| compound | symmetry | method | ρλ product along the least favorable axis [×10⁻¹⁶ Ω m²] |
|---|---|---|---|
| Y$_2$Cu$_4$Ga$_3$Si | P$\bar{4}$m2, no. 115 | r²SCAN | 15.8 |
| RbLuCuSe$_3$ | Cmcm, no. 63 | r2SCAN+rVV10 | 102 |